{"compound": "Cl segregated to the Σ3 (112)[1-10] coherent twin STGB in body-centred cubic W", "system": "substitutional at W site, 8.13 solute atoms/nm²", "method": "PBEsol with spin–orbit coupling + Landauer transport", "remark": "the same calculation in r2SCAN missed its lab check on pure metals' clean boundaries; the solute changed the boundary's structure; may not be converged", "excess specific resistance relative to the clean boundary [fΩ m²]": 1.01, "Sharvin-corrected specific resistance [fΩ m²]": 2.20, "mean electron reflectance [%]": 63.2, "Landauer G/A [×10¹⁵ S/m²]": 0.2873}
{"compound": "Sn impurity in a Σ3 [1-10](112) symmetric tilt boundary of FCC Ir", "system": "substitutional at Ir site, 2.76 solute atoms/nm²", "method": "PBEsol + Landauer transport", "remark": "the same calculation in r2SCAN missed its lab check on pure metals' clean boundaries; may not be converged", "excess specific resistance relative to the clean boundary [fΩ m²]": 0.146, "Sharvin-corrected specific resistance [fΩ m²]": 0.708, "mean electron reflectance [%]": 58.7, "Landauer G/A [×10¹⁵ S/m²]": 0.8284}